r2SCAN meta-GGA gives W at the symmetric Σ11 (113)[1-10] tilt GB in face-centered cubic Ir (on Ir sites, solute coverage 1.17 atoms/nm²) a shortest W-Ir distance of 2.64 Å, a Bader charge of the W solute of 1.37 e and an expansion normal to the boundary, relative to the clean one of 0.01 Å.